Calculated properties

* amorphous Ga-Zn oxide (Ga:Zn = 2:1), Zn atom (bonded to 5 O at 1.96 to 2.23 Å), defect-free, quenched sample 3: LAK on r2SCAN geometries (remark: such values missed their lab check; a learned potential made the glass) zinc-67 quadrupolar coupling C_Q 24.0 MHz
* lone W adatom on the Zr-alloyed Cu(111) surface, with Zr in 25% of top-layer sites: r2SCAN+rVV10 (remark: this method missed its lab check on metal adatoms; the adatom is metastable, as it's lower once it enters or rearranges the surface; the added element's arrangement is assumed) Ead, free-atom reference (negative for exothermic adsorption) -4.342 eV
* C₂H₆/monolayer WS₂, freestanding, coverage 0.72 per nm², intact: HSE06-D3//r2SCAN+rVV10 (remark: not checked against measurements) adsorption energy, negative when adsorption is favourable -0.29 eV
* SiH₂Cl₂* → SiHCl₂* + H* on Co/Si-terminated CoSi(100) with 2.6 acac per nm², 1.56 nm² cell, acac: acetylacetonate: r2SCAN+rVV10//rev-vdW-DF2 (remark: the same calculation in rev-vdW-DF2 missed its lab check on clean surfaces' barriers; any barrier to entering the layer is left out; the slab's lower magnetic state isn't used) transition-state energy relative to the gas-phase reactant -0.54 eV
* hydrolytic Si–F scission in Si(OH)₃-F by H₃O⁺ under acidic aqueous conditions, 6 further explicit waters, etchant at 1 mol/L, associative path: ωB97M-V/C-PCM//B3LYP-D4 (remark: this method missed its lab check; probably too high, as the hydronium must stay beside the bond) G(reactant complex) − G(separated reactants) at 25 °C 23.4 kJ mol⁻¹, Gibbs free energy of the first transition state (Si-O bond formation) relative to the separated reactants at 25 °C 53.1 kJ mol⁻¹, Gibbs free energy of the first intermediate (adduct) relative to the separated reactants at 25 °C 42.8 kJ mol⁻¹, Gibbs free energy of the second intermediate (adduct) relative to the separated reactants at 25 °C 66.8 kJ mol⁻¹, G(TS3) − G(separated reactants) at 25 °C for Si–F bond breaking with 2 H transfers 88.4 kJ mol⁻¹, ΔG of the product complex vs. separated reactants (25 °C) 63.7 kJ mol⁻¹
* reactant complex of the gas-phase reaction Mo(cyclo[CH2CHCHCHCHCHCH])(CO)2 + Si(OH)3(Si(OH)3) → Mo(cyclo[CH2CHCHCHCHCHCH])(Si(OH)3)2(CO)2, singlet; second reactant: a molecular model of an oxygen vacancy, which is an Si-Si bond; surface modeled: silica: ωB97M-V//ωB97X-D3(BJ) (remark: not checked against measurements) 298 K enthalpy referenced to the isolated reactants -109.0 kJ mol⁻¹
* reaction CH3OH* → CH3* + OH* on Rh(211) precovered with 1.7 hfac per nm², 1.78 nm² cell, hfac: hexafluoroacetylacetonate: harmonic transition-state theory on RPBE//rev-vdW-DF2 (remark: the layer has a lower arrangement that the search missed; the search may have missed a lower arrangement of the layer; any barrier to entering the layer is left out) base-10 logarithm of the reaction probability per incident gas molecule at 300 °C, if not blocked by the layer -12.6
* diamond cubic elemental silicon, C_{Si}-Nᵢ pair, net spin 1 μB at charge 0 and 0 μB at charge -1: DD-r2SCAN configuration-coordinate difference ΔQ between the q = 0 and q = -1 equilibrium geometries 1.22 amu^½ Å, largest atom displacement on changing charge state, 0/-1 0.17 Å
* m-zirconium oxide, C_{O}-Hf_{Zr} pair, charge +4, at a 3-fold site of O, C1 symmetry, local vibrational mode: the 2nd highest of 3, an asymmetric O-C-O stretch: r²SCAN (remark: its lab check passed, but had no case like this; the structure may be metastable in r2SCAN) ω_harm 1189 cm⁻¹, harmonic wavenumber ν̃ with the defect's carbon-12 atom replaced by carbon-13 1159 cm⁻¹, harmonic wavenumber after ¹⁶O → ¹⁸O isotopic substitution of one oxygen atom 1.32 Å from the defect's carbon 1172 cm⁻¹
* H-passivated GaN(0001), except at the reaction site, reaction GeH4(g) + NH2* → NH(GeH3)* + H2(g) (exchange with a surface group; the two bonds swap partners) at a surface Ga atom, H on three top atoms in four, a neighbouring Ga bears H, 1.05 nm² cell: ωB97M-V//r2SCAN+rVV10 (remark: not checked against measurements; the surface rearranged as it relaxed) activation energy from an intermediate 1.61 eV, ΔE‡ measured from the infinitely separated reactants 0.17 eV, reverse barrier from an intermediate 1.33 eV
* As₂Se₃ with an amorphous structure, reaction As-Se + HCl → As-Cl + H-Se of one molecule with one As-Se bond, at one 2.4 Å bond picked as typical, with the attacked As bonded to 3 Se, and the leaving Se to 1 Se and 1 As at an angle of 97° to the bond: r2SCAN+rVV10 (remark: this method missed its lab check on reaction energies; a learned potential made the glass; includes a lasting rearrangement of the glass) Gibbs free energy of reaction at 25 °C with each gas at 1 bar 0.76 eV, Gibbs free energy of reaction at 400 °C with each gas at 1 bar 1.30 eV, Gibbs free energy of reaction at 900 °C with each gas at 1 bar 1.98 eV
* SiI3 adsorbed on Si-terminated hexagonal MoSi2(10-11): rev-vdW-DF2 (remark: this method missed its lab check; the surface itself rearranges; an adsorbate has partly split) formation energy (gas-phase references: HI, SiH₄, H₂) -3.62 eV
* monoclinic (P21/c) ZrO₂ with Al on 3.12% of cation sites and Cl on 1.56% of anion sites, stress-free, one quasi-random Zr31AlO63Cl cell: r2SCAN+rVV10 (remark: not checked against measurements) relative energy with respect to the ferroelectric Pca2_1 phase -31.2 meV per formula unit
* cluster of 4 Sb atoms on Pt(111), lowest heaped or upright form: r2SCAN+rVV10 (remark: the program warned about an electronic state) shortest Sb-Sb distance in the cluster 2.76 Å, shortest interatomic distance to Pt in the surface 2.54 Å, net atomic charge summed over the cluster, Bader method 1.81 e, ms of the cluster (Hirshfeld, net) 0.0 μ_B, binding energy of the cluster to the surface, relative to the free cluster in the same frozen geometry (positive if bound) 10.28 eV
* vacancy-compensated Pbcn-HfO₂ containing 3.12 at.% Al and 3.12 at.% Y on a cation basis with 1.56% of its O sites empty, stress-free, one quasi-random Hf30AlYO63 cell: r2SCAN+rVV10 (remark: not checked against measurements) shortest lattice parameter of the pseudocubic cell 4.942 Å, middle pseudocubic lattice parameter 5.181 Å, largest of the three pseudocubic cell lengths 5.639 Å
* F interstitial in low-density amorphous InGaZnO₄ (4.75 g/cm³), charge -1, as a fluoride ion, with F bonded to Zn at 1.93 Å, In at 2.25 Å: r²SCAN (remark: a learned potential made the glass) maximum harmonic wavenumber ν̃_max of the defect atoms, host held fixed 410 cm⁻¹, Bader charge q_Bader of that F -0.77 e
* wurtzite aluminium nitride (space group P6₃mc), Sc_{Al}-Y_{Al} pair, charge -1, spin 1/2, about C1 symmetry, nucleus: N with 4 Al at 1.87 to 1.93 Å, 3.62 Å from the atom with the most spin: r2SCAN on HSE06 geometries (remark: in a test radical the isotropic part was over 25% off the all-electron value) isotropic hyperfine parameter A_iso of ¹⁴N 16.8 MHz, dipolar hyperfine coupling T of ¹⁴N (A∥ = A_iso + 2T) 0.96 MHz
* monoclinic hafnium dioxide (space group P2₁/c), Lu_{Hf}-Si_{Hf} pair, charge 0, spin 1/2, about C1 symmetry, nucleus: Si with 5 O at 1.67 to 1.84 Å, part of the defect, 2.95 Å from the atom with the most spin: HSE (remark: a lower, rearranged state exists) Voronoi atomic spin population ρ -0.004 electrons, net s-electron spin within the atom's projector augmented-wave sphere -0.002 electrons, integrated p spin density inside the atomic PAW sphere -0.004 electrons
* corundum (aluminium oxide), Cl_{O}-Si_{Al} pair, in its lowest form at each charge: r²SCAN (remark: not checked against measurements) relaxation volume ΔV_rel of the -1 charge state, Fermi energy at the valence band edge 22.7 Å3, V_rel (q = -1, EF = CBM) 14.7 Å3
* shorted Hf₀.₅Zr₀.₅O₂-based FeCAP (Pca21 phase, (111) orientation) with Rh(111) electrodes, 6 cation planes thick, ordered alloy, fcc Rh strained to fit the film, abrupt single-domain model, polarization counted from cubic fluorite, with 1 O removed for each outermost cation at its top interface, polarized toward the top interface: r2SCAN+rVV10 (remark: not checked against measurements) normalized out-of-plane polarization P/P_bulk in the middle of the film 78 %
* beta-Ga2O3 (space group C2/m), Al on Ga's site next to Zn on Ga's site, charge +1, spin 1, on the Ga site with 4 O at a mean 1.84 Å and the Ga site with 6 O at a mean 2.00 Å, about C1 symmetry: DD-PBE0 on HSE06 geometries integrated spin density summed over all Al sites -0.01 electrons, integrated spin density summed over all Ga sites -0.04 electrons, integrated spin density summed over all O sites 2.04 electrons, integrated spin density summed over all Zn sites 0.00 electrons
* CHCN(ads) on NiAl(100) with Al termination: RPBE//rev-vdW-DF2 (remark: the same calculation in rev-vdW-DF2 missed its lab check) formation energy (gas-phase references: CH₄, NH₃, H₂) 2.81 eV
* Ge dangling bond back-bonded to three Si atoms near the SiO₂/relaxed Si₀.₇₅Ge₀.₂₅(001) interface, 0.5 Å into the Si0.75Ge0.25 from interface 2, total charge 0, reaction: Ge• + H2O → Ge-OH + H: RPBE (remark: one path at one site in one model; the released atom ends up bonded, not free; an end point may not be fully relaxed; not checked against measurements) forward energy barrier 1.87 eV
* alpha-germanium, C_{Ge}-S_{Ge} pair, at the measured lattice, charge +1, spin 1/2, about C3v symmetry, nucleus: Ge with 4 Ge at 2.45 Å, 5.76 Å from the atom with the most spin, mean of 3 alike: r2SCAN on HSE06 geometries Voronoi atomic spin population ρ 0.015 electrons
* reaction WCl₅(g) + 5 HI(g) → W(s) + 5/2 I2(g) + 5 HCl(g): rev-vdW-DF2 (remark: this method missed its lab check, putting depositions too far uphill) reaction energy from total electronic energies 0.75 eV, ΔrG at 200 °C, pi = 1 bar for every gas 0.05 eV, ΔrG at 300 °C, pi = 1 bar for every gas -0.12 eV, ΔrG at 400 °C, pi = 1 bar for every gas -0.28 eV
* amorphous silicon oxycarbide with 9% C and no H (modelled as Si42C10O64), reaction Si-O + CH3OH → Si-OCH3 + H-O of one molecule with one Si-O bond, at one 1.67 Å bond picked for a low transition state, with the attacked Si bonded to 4 O, and the leaving O to 2 Si at an angle of 158° to the bond: r2SCAN+rVV10 (remark: this method missed its lab check on reaction energies; the glass is a bond-switching model) reaction energy ΔE referenced to the isolated molecule and the bare glass, negative if favorable -1.32 eV
* beta-trisilicon tetranitride (space group P6₃/m), Rhᵢ defect, charge +2, spin 1/2, about Ci symmetry, nucleus: N with 3 Si at 1.75 to 1.76 Å and 1 Rh at 2.49 Å, 2.49 Å from the atom with the most spin, mean of 2 alike: r2SCAN on HSE06 geometries (remark: in a test radical the isotropic part was over 25% off the all-electron value) isotropic hyperfine parameter A_iso of ¹⁴N 18.8 MHz, dipolar hyperfine coupling T of ¹⁴N (A∥ = A_iso + 2T) 5.80 MHz
* pseudomorphic Al0.25Ga0.75N on GaN(0001), N atom (bonded to 3 Ga at 1.87 to 1.98 Å and 1 Al at 1.94 Å; 3.3 Å from the defect's centre; 4.2 Å into the Al0.25Ga0.75N from the interface at the N face (000-1) of GaN) at an N vacancy (charge +3; 4.1 Å into the Al0.25Ga0.75N from the interface at the N face (000-1) of GaN) in a stack: PBEsol ΔSCF on HSE06 geometries (remark: atoms' shifts narrowly missed their lab check; one small model of the interface; the alloy is an ordered stand-in; includes this model's interface dipole) N 1s binding energy minus its average over interior sites of the GaN without the defect 1.12 eV, initial-state part of ΔEB(N 1s) w.r.t. the mean EB of interior sites in GaN with the defect absent 1.13 eV, core-hole relaxation part of the N 1s chemical shift with respect to the mean line inside the defect-free GaN -0.01 eV
* α-cristobalite SiO2(101) with 4.9 single silanols per nm², band of the antisymmetric Si-O stretch of O bonded to two Si (one mode per cell) at the reacting site after the step O-H* + SiMe2(NMe2)2 → O-SiMe(NMe2)2* + CH4, 1.6 nm² cell: r2SCAN+rVV10 (remark: not checked against measurements; the product may have lower forms) per-cell infrared absorption intensity for light polarized normal to the surface 240 km/mol
* rutile germanium oxide, Mn_{Ge} defect, charge 0, spin 3/2, about D2h symmetry, nucleus: Ge with 6 O at 1.87 to 1.91 Å, 2.87 Å from the atom with the most spin, mean of 2 alike: DD-PBE0 on HSE06 geometries (remark: the isotropic part lacks core polarization) isotropic ⁷³Ge hyperfine constant -5.54 MHz, ⁷³Ge axial hyperfine parameter b (defined by A∥ = a + 2b) -0.25 MHz
* Ga-Zn-O in the amorphous phase (Ga:Zn at. ratio 1:1), Ga atom (bonded to 4 O at 1.82 to 1.90 Å) (the lower in coupling of 2 such), defect-free, quenched sample 6: r2SCAN with semicore states (remark: such values missed their lab check; a learned potential made the glass) ⁷¹Ga NMR quadrupolar coupling parameter C_Q -14.9 MHz
* interfacial Ni in the Ir(111)/N-TiN(111) coincidence interface (N-terminated TiN), most stable interstitial site, one solute atom per 1.02 nm², matched at 16:13 surface cells, rotated by 13.9°, TiN strained by 0.8% and 0.8%: r²SCAN (remark: not checked against measurements; an idealized interface, with no sites tried inside the TiN) solute segregation energy, referenced to a substitutional site in bulk Ir (negative values favour segregation) -0.76 eV